At the LAK ΔSCF on r2SCAN geometries level, a Zn atom (neighbours O at 1.93, 1.94, 2.04 and 2.08 Å; nearest metal Zn at 2.90 Å; 2.61 Å from the defect) at interstitial H (charge +1; as a hydroxyl; nearest metals Zn at 2.3 Å, Ga at 2.5 Å, Zn at 2.6 Å, Ga at 2.7 Å and Zn at 3.4 Å) in amorphous InGaZnO4 (remark: not checked against measurements; a learned potential made the glass; without the cell's charged background, about 0.2 eV higher per unit of positive charge) shows a ΔE_B(Zn 2p) with respect to the pristine-film Zn average of 0.43 eV.
At the PBEsol level, the band of the O-H stretch of hydrogen-bonded OH bonded to Si (one mode per cell) at the reacting site after the step O-H* + O-SiH3* → (O)2SiH2* + H2 (earlier: SiH3(NiPr2) binds at O-H and loses NiPr2 as HNiPr2) on amorphous SiO2 with 4.1 OH per nm² (1.5 nm² cell) (remark: not checked against measurements; one small patch, and a learned potential made the glass; the product may have lower forms; rough, from few k-points) shows an in-plane IR intensity per cell (x + y) of 1100 km/mol.